{"formula": "hexagonal LuCo3B2", "sg": "P6/mmm", "case": "neutral Co vacancy (V_Co), calculated in a cell of 36 atoms", "xc": "r2SCAN", "density of states within about 0.4 eV of the Fermi level [states/eV per atom]": 0.509}
{"formula": "tetragonal MgTi2Rh3", "sg": "P4/mmm", "case": "neutral Rh antisite on the Ti site (Rh_Ti), calculated in a cell of 24 atoms", "xc": "SG4", "density of states within about 0.4 eV of the Fermi level [states/eV per atom]": 0.628}
{"formula": "cubic ZrTiMoCu", "sg": "F-43m", "case": "Hf-for-Ti substitution (Hf_Ti), 1 out of 8", "xc": "BEEF-vdW", "density of states within about 0.4 eV of the Fermi level [states/eV per atom]": 0.783}
{"formula": "triclinic ordered Cs0.5Rb0.5Hg", "sg": "P-1", "xc": "HSE12s+SOC", "density of states within about 0.4 eV of the Fermi level [states/eV per atom]": 0.597}
{"formula": "monoclinic LaNiAl", "sg": "P2_1/c", "case": "Sn-for-Al substitution (Sn_Al), 1 out of 8", "xc": "r2SCAN", "density of states within about 0.4 eV of the Fermi level [states/eV per atom]": 0.537}
{"formula": "tetragonal Ca2Pt4AgGa3", "sg": "P-4m2", "xc": "r2SCAN", "density of states within about 0.4 eV of the Fermi level [states/eV per atom]": 0.350}
{"formula": "rhombohedral ZrTi6Sn3Si", "sg": "R3m", "xc": "PBEsol", "density of states within about 0.4 eV of the Fermi level [states/eV per atom]": 0.949, "energy of mixing from ZrTi6Sn4 and ZrTi6Si4 in the R-3m structure [meV/atom]": -11.55}
{"formula": "tetragonal YB4", "sg": "P4/mbm", "case": "S-for-B substitution (S_B) (site 2 of 3), doped with 6.25% sulfur", "xc": "r2SCAN", "density of states within about 0.4 eV of the Fermi level [states/eV per atom]": 0.155}